First-principles data

r²SCAN+rVV10 gives the etch step (*Ge)(*Si)(*SiH)GeH + H2O2(g) → (*Ge)(*Si)GeH(OH) + *SiH(OH) (H2O2 breaking the Ge-Si dimer bond) on Si0.5Ge0.5(100)-(2×1), with one H on each dimer atom (at the Ge that starts bonded to H at 1.54, Si at 2.40, Si at 2.46 and Ge at 2.44 Å, whose 2.46 Å bond breaks, 1.22 nm² cell) (remark: one random arrangement of the alloy) a length of the new Ge-O bond in the product of 1.83 Å and a length of the new Si-O bond in the product of 1.63 Å. r²SCAN+rVV10 predicts that the etch step (*Ge)2(*GeH)Ge(SH) + H2O(g) + H2O(g) → (*Ge)2(*GeH)Ge(OH) + H2O(g) + H2S(g) (H2O replacing SH, with a second H2O as the proton's relay) on Ge(100)-(2×1) with mixed SH/H termination, one SH and one H on every dimer, all SH on a common side of the row (at a site where one Ge atom starts bonded to S at 2.26, Ge at 2.45, Ge at 2.46, Ge at 2.50 Å, 1.28 nm² cell) has a length of the new Ge-O bond in the product of 1.79 Å.